First-principles data

Q: What does PBE+D3(BJ) give for CsTlCl<sub>3</sub> (Pm-3m)?
A: The average volume per atom is 34 A^3/atom.

Task: estimate the PET-MAD-S 1.6 (machine-learned potential) result for ZnSnN<sub>2</sub> (R3m).
Answer: average volume per atom 14 A^3/atom